Computed values

Hf7Nb(P2O7)8 in P1 by r2SCAN => formation energy per atom -2.84 eV/atom
Cu6Ge(10-17) surface in R-3m, #166 by r2SCAN => surface formation energy 1.36 J/m2
Zr2CoSi2 in C2/m by r2SCAN => elongation of the crystal's equilibrium form 1.09, flatness of the crystal's equilibrium form 1.07, fraction of the Wulff shape covered by the predominant {hkl} family 18 %, weighted surface energy γ̄ (Wulff shape) 2.106 J/m2, 5 nm particle formation energy -0.630 eV/atom, equilibrium morphology sphericity 0.95
PtSi7O16 in C2, #5 by r2SCAN => formation energy per atom -2.57 eV/atom
PtGeSe(100) surface in Pca2_1, #29 by the study of adsorption in HSE06+D4 (starting from r2SCAN+rVV10's structures) => adsorption energy of oxygen from HSE06 with the D4 dispersion correction 1.43 eV, adsorption energy of sulfur from HSE06 with the D4 dispersion correction -0.68 eV, E_ads(O) − E_ads(S) (HSE06+D4) 2.12 eV
CsSmZnTe3 in Cmcm, #63 by HSE06 (remark: 4f levels left out) => calculated smallest direct gap 2.07 eV, calculated band gap with SOC 1.79 eV
Ta2GaN in P6_3/mmc, #194, Rh at infinite dilution by r2SCAN => enthalpy of solution of Rh substituting for Ga -0.03 eV, enthalpy of solution of Rh substituting for Ga at the solubility limit 1.49 eV, volume change per Rh atom substituting for Ga 1.1 Å³
GaAl3P4 in P-43m, #215, Si replacing P by r2SCAN, against HSE06's band edges => donor energy level below the bottom of the conduction band 2.04 eV, depth of the deepest CTL from the closest band edge 0.76 eV, acceptor level above the VBM 0.76 eV, classical capture barrier height in the configuration coordinate diagram 1.48 eV, acceptor PL peak energy 1.28 eV
LuCuO2 in R-3m, #166 by r2SCAN => average volume per atom 11.8 Å³/atom
Rh16TaW7O48 in Fmmm, #69 by r2SCAN => theoretical density 8.29 g/cc, energy above the lowest-energy combination of other phases 2 meV/atom, cohesive energy of the solid 5.53 eV/atom, N(EF) 0.23 per eV per atom
LaPd2Ga3(11-21) surface in P6/mmm, #191 by PBEsol => surface formation energy 1.29 J/m2
Ga3SiCN3 in Pm, #6 by HSE06+D3 => average volume per atom 10.8 Å³/atom
Pt9Ag17Hg in R3m, #160 by r2SCAN => G 47 GPa, elastic modulus 127 GPa
SrCu2S2 in P-3m1 by HSE06 => calculated smallest direct gap 2.17 eV, calculated band gap with SOC 2.16 eV, theoretical density 4.90 g/cc, energy above the lowest-energy combination of other phases 13 meV/atom
Y3Mg in P63/mmc, (0001) surface by r2SCAN => E_vac − EF 3.55 eV
HfNb2Re in Fm-3m, (110) surface by RPBE => energy of hydrogen adsorption with the revised Perdew–Burke–Ernzerhof (RPBE) functional -0.77 eV
HfZrOs2 in Fm-3m, #225 by r2SCAN => G 120 GPa, elastic modulus 307 GPa
cubic double perovskite Ba2YNbO6 by r2SCAN => total magnetic moment per atom 0.00 Bohr magnetons per atom
ScZr5N6 in C2/m, #12 by r2SCAN => formation energy per atom -2.00 eV/atom
Mn9Fe4Ga11 in Cmmm by r2SCAN (remark: the magnetic order is undecided) => maximum on-site magnetic moment 3.83 μB, μ_0M_s 0.13 T, absolute spin polarisation at the Fermi level 3 %, energy advantage of parallel spin alignment over the best alternative arrangement -14 meV per magnetic atom
wurtzite-stannite Cu2ZnSnS4(010) surface by RPBE => energy of oxygen adsorption with the revised Perdew–Burke–Ernzerhof (RPBE) functional 2.26 eV, energy of adsorption of OH (GGA-RPBE) 1.30 eV, RPBE ΔΔE_ads (O − OH) 0.96 eV
Y4CN in Imma by r2SCAN => total magnetic moment per atom 0.00 Bohr magnetons per atom
Fe6CoGe in R-3m, #166 by r2SCAN+rVV10 => theoretical density 8.29 g/cc, energy above the lowest-energy combination of other phases 19 meV/atom, cohesive energy of the solid 4.92 eV/atom, N(EF) 0.55 per eV per atom
Hg2SeS in P3m1, #156 by HSE06 => K_HSE06 54 GPa, modulus of rigidity from HSE06 17 GPa, Young's modulus E from the HSE06 hybrid functional 45 GPa
AgZn2GaS4 in I-42m by r2SCAN+rVV10 => compression modulus 78 GPa
BaTi5O11 in P2_1/c, #14, Cr replacing Ti by r2SCAN, against HSE06's band edges => donor energy level below the bottom of the conduction band 2.35 eV, acceptor level above the VBM 2.33 eV, depth of the deepest CTL from the closest band edge 1.96 eV
Bi3CuNb12O36(100) surface in P1, #1 by r2SCAN (remark: may be polar) => surface formation energy 0.63 J/m2
Ag4Cd3Sn in Pmma, #51 by r2SCAN => total magnetic moment per atom 0.00 Bohr magnetons per atom
Co2MnGe in Fm-3m, (111) surface by r2SCAN => surface formation energy 2.38 J/m2
CdZnSi2P4 in I-4, #82, H interstitial by r2SCAN, against HSE06's band edges => donor energy level below the bottom of the conduction band 0.63 eV, depth of the deepest CTL from the closest band edge 0.63 eV, acceptor level above the VBM 1.50 eV, H⁺ interstitial formation energy at the valence band edge 0.46 eV
ThCu2Ge2 in I4/mmm, #139 by RPA on RPBE's orbitals, for r2SCAN's lowest face => RPA surface energy 1.12 J/m2
TcCuAl2 in P4/mmm, #123 by r2SCAN => signed spin polarisation of the current (majority +, minority −) 0.00 %, smallest principal plasma frequency 5.02 eV, ħω_p (largest principal component) 5.08 eV, electron mean free path–resistivity product λρ_0 13.4 10⁻¹⁶ Ω m², ρλ along the best axis 12.9 10⁻¹⁶ Ω m², ρ × λ (worst-case axis) 14.7 10⁻¹⁶ Ω m²